Computed values

[r2SCAN+D3(BJ)] Mg3HgS4 (space group Cmmm), neutral Hg vacancy, 32-atom cell, from the pure elements: defect formation energy = 2.1 eV
[DFT (LDA)] ordered MoS₁.₅Te₀.₅ (space group P3̄m1), neutral tellurium vacancy (VTe), 36-atom cell, from the pure elements (remark: doubtful: it includes the strain energy of another functional's geometry): defect formation energy = 1.8 eV